Computed values

hydroxylated (-111) face of monoclinic-phase HfO2 with singly coordinated OH at 2.3 nm⁻² and bridging OH at 2.3 nm⁻², band of the Hf-O stretch of O bonded to Hf and Mo (mixed with the skeletal bend at Mo bonded to five O; the lower in wavenumber of 2 such; 3 modes per cell) at the reacting site after the step O-MoO2Cl* + H2O → O-MoO2(OH)* + HCl (earlier: MoO2Cl2 binds at O-H and loses Cl as HCl), lateral cell size 1.3 nm²
functional: rev-vdW-DF2
remark: the product may have lower forms
mean length of the bonds involved in the stretch: 2.232 Å

otherwise H-covered Si(110), band of the Si-H stretch of SiH bonded to three Si (2 modes per cell) beside the reacting site before the step Si2H6(g) → SiH3* + SiH3* (at two bonded surface atoms (bare Ge and bare Ge)), 1.3 nm² cell
functional: r2SCAN+rVV10
mean length of the bonds involved in the stretch: 1.496 Å
axial component of the bond's Cartesian interatomic force constant: 15.7 eV/Å²

α-cristobalite SiO2(101) surface with 4.9 single silanol groups per nm², band of the Si-O stretch of OH bonded to Hf and Si (mixed with the torsion of OH bonded to Si; 2 modes per cell) at the reacting site before the step Hf-O-H* + SiH(NMe2)3 → Hf-O-SiH(NMe2)2* + HNMe2 (earlier: HfCl4 binds at O-H and loses Cl as HCl, then H2O replaces the grafted group's Cl with OH, releasing HCl (three times)), lateral cell size 1.6 nm²
functional: rev-vdW-DF2
mean length of the bonds involved in the stretch: 1.682 Å

amorphous Si3N4 with 4.3 NH2/nm² and 4.3 NH/nm², band of the Si-N stretch of NH2 bonded to Si (the lower in wavenumber of 2 such; 2 modes per cell) at the reacting site after the step N-H* + SiMe3(NMe2) → N-SiMe3* + HNMe2, lateral cell size 1.2 nm²
functional: DFT (PBEsol)
remark: one small patch, and a learned potential made the glass; the product may have lower forms
mean length of the bonds involved in the stretch: 1.749 Å

clean Ru(0001), band of the antisymmetric C-H stretch of CH3 bonded to N (2 modes per cell) at the reacting site after the step NMe2* → MeN=CH2* + H* (earlier: NMe2 is adsorbed alone), lateral cell size 1.0 nm²
functional: rev-vdW-DF2
remark: the product may have lower forms
mean length of the bonds involved in the stretch: 1.106 Å

clean Al(111), band of the C-O stretch of CO bonded to Al (mixed with the C-O stretch of CO bonded to Mo; one mode per cell) at the reacting site after the step Mo(CO)6 → Mo(CO)5* + CO*, lateral cell size 1.1 nm²
functional: r2SCAN+rVV10
remark: the product may have lower forms
mean length of the bonds involved in the stretch: 1.143 Å
axial component of the bond's Cartesian interatomic force constant: 103.9 eV/Å²
fraction of the band's vibrational character from the assigned motion: 70 %

amorphous InGaZnO4 with 6.9 OH per nm², band of the O-H stretch of OH bonded to two Zn (one mode per cell) at the reacting site after the step O-H* + O-SiH2(NEt2)* → (O)2SiH2* + HNEt2 (earlier: SiH2(NEt2)2 binds at O-H and loses NEt2 as HNEt2), 1.2 nm² cell
functional: DFT (PBEsol)
remark: one small patch, and a learned potential made the glass; the product may have lower forms
mean length of the bonds involved in the stretch: 0.975 Å

bare GaN(10-10), band of the Hf-N stretch of N bonded to two C and Hf (mixed with the rock of CH3 bonded to N; one mode per cell) at the reacting site after the step Hf(NMe2)4 → Hf(NMe2)3* + NMe2*, 1.0 nm² cell
functional: r2SCAN+rVV10
remark: the product may have lower forms
mean length of the bonds involved in the stretch: 2.067 Å
axial component of the bond's Cartesian interatomic force constant: 14.5 eV/Å²
fraction of the band's vibrational character from the assigned motion: 39 %

(0001) face of 4H-SiC with each surface silicon capped by a single OH group, band of the O-H stretch of hydrogen-bonded OH bonded to Si (the 3rd highest in wavenumber of 3 such; one mode per cell) at the reacting site after the step O-H* + HfCl4 → O-HfCl3* + HCl, lateral cell size 1.0 nm²
functional: DFT (PBEsol)
remark: an idealized termination; the product may have lower forms
mean length of the bonds involved in the stretch: 0.998 Å

bare buckled-dimer Ge(100)-p(2×2) surface, band of the Ge-Cl stretch of Cl bonded to Ge (one mode per cell) at the reacting site after the step MoO2Cl2 → MoO2Cl* + Cl*, lateral cell size 1.3 nm²
functional: r2SCAN+rVV10
remark: the product may have lower forms
mean length of the bonds involved in the stretch: 2.191 Å
axial component of the bond's Cartesian interatomic force constant: 11.2 eV/Å²

bare TiN(100), band of the Mo-Cl stretch of Cl bonded to Mo and Ti (mixed with the motion of the slab's own bonds; 2 modes per cell) at the reacting site after the step MoO2Cl2 → MoO2Cl* + Cl*, 1.2 nm² cell
functional: r2SCAN+rVV10
remark: the product may have lower forms
mean length of the bonds involved in the stretch: 2.401 Å
axial component of the bond's Cartesian interatomic force constant: 8.4 eV/Å²

uncovered hexagonal La2O3(0001), band of the antisymmetric La-O stretch of O bonded to Hf and three La (one mode per cell) at the reacting site after the step HfCl4 → HfCl3* + Cl*, lateral cell size 1.2 nm²
functional: r2SCAN+rVV10
remark: other bonds also changed, which the equation doesn't show; the product may have lower forms
mean length of the bonds involved in the stretch: 2.445 Å
axial component of the bond's Cartesian interatomic force constant: 2.1 eV/Å²

clean Rh(111), band of the C-H stretch of CH3 bonded to two Rh (the lower in wavenumber of 2 such; one mode per cell) at the reacting site after the step OMe* → O* + CH3* (earlier: OMe is adsorbed alone), lateral cell size 1.0 nm²
functional: DFT (PBEsol)
remark: the product may have lower forms
mean length of the bonds involved in the stretch: 1.173 Å

clean Mo(110), band of the antisymmetric C-H stretch of CH3 bonded to Si (2 modes per cell) at the reacting site after the step SiMe3(NMe2) → SiMe3* + NMe2*, lateral cell size 1.1 nm²
functional: rev-vdW-DF2
remark: the product may have lower forms
mean length of the bonds involved in the stretch: 1.102 Å

(-111) facet of monoclinic ZrO2 hydroxylated to 4.5 bridging OH sites per nm², band of the Hf-O stretch of O bonded to Hf and three Zr (mixed with the Zr-O stretch of O bonded to Hf and three Zr; Zr-O stretch of O bonded to Hf and Zr; one mode per cell) at the reacting site before the step O-H* + O-HfCl3* → (O)2HfCl2* + HCl (earlier: HfCl4 binds at O-H and loses Cl as HCl), lateral cell size 1.3 nm²
functional: r2SCAN+rVV10
mean length of the bonds involved in the stretch: 2.097 Å
axial component of the bond's Cartesian interatomic force constant: 6.2 eV/Å²

hydroxylated α-Al2O3(0001), with 15.3 bridging OH per nm², band of the Al-O stretch of OH bonded to two Al and Hf (the higher in wavenumber of 2 such; one mode per cell) at the reacting site before the step O-H* + (O)2HfCl2* → (O)3HfCl* + HCl (earlier: HfCl4 binds at O-H and loses Cl as HCl, then the grafted group loses Cl as HCl to another O-H), 1.4 nm² cell
functional: DFT (PBEsol)
mean length of the bonds involved in the stretch: 1.823 Å

AlN(10-10), with one OH on each top Al and one H on each top N, band of the Al-O stretch of OH bonded to Al (mixed with the motion of the slab's own bonds; 2 modes per cell) at the reacting site after the step O-H* + SiMe3(NMe2) → O-SiMe3* + HNMe2, 0.9 nm² cell
functional: DFT (PBEsol)
remark: the product may have lower forms
mean length of the bonds involved in the stretch: 1.747 Å

clean Ir(111), band of the symmetric C-H stretch of CH3 bonded to Pt (3 modes per cell) at the reacting site after the step Pt(MeCp)Me3 → C9H15Pt* + H* (Pt(MeCp)Me3 dissociates at a C-H bond of the ring's methyl), lateral cell size 1.0 nm²
functional: r2SCAN+rVV10
remark: the product may have lower forms
mean length of the bonds involved in the stretch: 1.092 Å
axial component of the bond's Cartesian interatomic force constant: 30.6 eV/Å²

clean Cu(110), band of the symmetric Si-C stretch of CH3 bonded to Si (one mode per cell) at the reacting site after the step SiMe3(NMe2) → SiMe3* + NMe2*, lateral cell size 1.1 nm²
functional: r2SCAN+rVV10
remark: the product may have lower forms
mean length of the bonds involved in the stretch: 1.888 Å
axial component of the bond's Cartesian interatomic force constant: 12.9 eV/Å²

hydroxyl-bearing (111) face of Y2O3 (bixbyite structure) with 3.1 OH per nm² in bridging sites, band of the Si-O stretch of O bonded to Si and two Y (one mode per cell) at the reacting site after the step O-H* + SiMe3(NMe2) → O-SiMe3* + HNMe2, lateral cell size 1.9 nm²
functional: r2SCAN+rVV10
remark: the product may have lower forms
mean length of the bonds involved in the stretch: 1.627 Å
axial component of the bond's Cartesian interatomic force constant: 26.9 eV/Å²
fraction of the band's vibrational character from the assigned motion: 78 %

pristine MgO(100), band of the antisymmetric N-C stretch of CH3 bonded to N (one mode per cell) at the reacting site after the step SiMe3(NMe2) → SiMe3* + NMe2*, lateral cell size 1.4 nm²
functional: r2SCAN+rVV10
remark: the product may have lower forms
mean length of the bonds involved in the stretch: 1.437 Å
axial component of the bond's Cartesian interatomic force constant: 19.8 eV/Å²